Simulation summary

* a-InGaZnO4 (low density, 5.24 g/cc), O atom (neighbours Ga at 1.75 Å (which has 3 O), Zn at 1.98 Å (5 O), Zn at 2.01 Å (4 O); 3.06 Å from the defect) at an O vacancy (charge +2; the missing O was bonded to 2 Ga and 1 Zn; nearest metals Ga at 2.3 Å, Ga at 2.8 Å, Zn at 3.4 Å and In at 4.0 Å): r2SCAN with a full core hole (remark: such values missed their lab check; a learned potential made the glass) O K-edge absorption onset shift relative to the same atom without the defect -1.94 eV, O K-edge XANES centroid shift (same atom, with defect minus without) -0.46 eV